First-principles data

Compound & Space group & Case & Functional & Result \\
\hline
NbSnSe4 & - & sheet, +2% biaxial strain in its plane & DFT (LDA) & density of states within about 0.2 eV of the Fermi level 0.525 states/eV per atom \\
cubic Pt₃Hf & #221 & on the lattice of CrPt3 & rSCAN & density of states within about 0.2 eV of the Fermi level 0.064 states/eV per atom \\
Ag2CeN2 & P-3m1 & -1.2% biaxial strain in the (0001) plane & DFT-PBEsol & density of states within about 0.2 eV of the Fermi level 0.228 states/eV per atom; energy relative to the unstrained cell 2.589 meV/atom; mean in-plane stress, positive in tension -2.161 GPa \\
tetragonal Mo₃Si₂ & #127 & - & DFT-HSE06 & density of states within about 0.2 eV of the Fermi level 0.477 states/eV per atom; shear modulus (Hill average) 100.2 GPa; Young's modulus (Hill average) 265.6 GPa; elastic constant C11 352.6 GPa; elastic constant C12 242.8 GPa; elastic constant C13 189.6 GPa \\
hexagonal CoCuNb & #194 & - & DFT-PBEsol & density of states within about 0.2 eV of the Fermi level 0.699 states/eV per atom \\
tetragonal Ru₈Ge & #139 & - & DFT-r2SCAN & density of states within about 0.2 eV of the Fermi level 0.836 states/eV per atom \\
tetragonal AlHgZr₂ & #123 & - & WC & density of states within about 0.2 eV of the Fermi level 0.753 states/eV per atom; mean Fermi velocity 3.879 10⁵ m/s \\
tetragonal Ga₂Cu₄NbSc & #123 & - & LDA (VWN) & density of states within about 0.2 eV of the Fermi level 0.682 states/eV per atom \\
LuAg4 & I4/m & - & HSE03 & density of states within about 0.2 eV of the Fermi level 0.289 states/eV per atom \\
orthorhombic PdAg₂Sr & #63 & - & DFT (LDA) & density of states within about 0.2 eV of the Fermi level 0.335 states/eV per atom \\
Pt3Ni2GeSi4 & Amm2 & - & DFT-r2SCAN & density of states within about 0.2 eV of the Fermi level 0.421 states/eV per atom \\
ScHfIrCo & F-43m & -2% biaxial strain in the (110) plane & r²SCAN+SOC & density of states within about 0.2 eV of the Fermi level 0.296 states/eV per atom; largest spin moment on one atom 1.411 μB; largest orbital moment on one atom, in size 0.043 μB \\
tetragonal Cu₄Nb & #87 & - & DFT-HSE06 & density of states within about 0.2 eV of the Fermi level 0.507 states/eV per atom \\
hexagonal Bi₂HgHf₆ & #189 & - & DFT-HSE06 & density of states within about 0.2 eV of the Fermi level 0.423 states/eV per atom \\
monoclinic IrCuCl₆ & #12 & - & rev-vdW-DF2 & density of states within about 0.2 eV of the Fermi level 1.072 states/eV per atom \\
tetragonal Co₂Ta & #139 & - & LAK & density of states within about 0.2 eV of the Fermi level 0.496 states/eV per atom; mean Fermi velocity 3.596 10⁵ m/s; spin polarisation near the Fermi level -21.06 %; largest spin moment on one atom 1.739 μB \\
cubic GaAu₂Mg & #225 & +2.4% biaxial strain in the (001) plane, other dimensions held & DFT-r2SCAN & density of states within about 0.2 eV of the Fermi level 0.284 states/eV per atom; mean Fermi velocity 11.20 10⁵ m/s; mean in-plane stress, positive in tension 3.987 GPa \\
Hf2Pb2C & R-3m & - & DFT (LDA) & density of states within about 0.2 eV of the Fermi level 0.539 states/eV per atom \\
hexagonal Zr₃Hf₃GeSi₂ & #189 & - & DFT (LDA) & density of states within about 0.2 eV of the Fermi level 0.654 states/eV per atom \\
tetragonal CuPt₆Zr & #123 & at 8 GPa & PBEsol+SOC & density of states within about 0.2 eV of the Fermi level 0.840 states/eV per atom \\
tetragonal Au₂NpSi₂ & #139 & - & DFT-HSE06 & density of states within about 0.2 eV of the Fermi level 0.176 states/eV per atom; spin polarisation near the Fermi level 0.55 %; largest spin moment on one atom 3.785 μB \\
In2Al2PSb3 & P4mm & - & DFT-r2SCAN & density of states within about 0.2 eV of the Fermi level 0.428 states/eV per atom \\
trigonal TaTiS₂Te₂ & #156 & on the lattice of ZrTaS2Te2 & r²SCAN+D3(BJ) & density of states within about 0.2 eV of the Fermi level 0.639 states/eV per atom \\
tetragonal PbCuAu₂Te₄ & #121 & - & DFT-PBEsol & density of states within about 0.2 eV of the Fermi level 0.523 states/eV per atom \\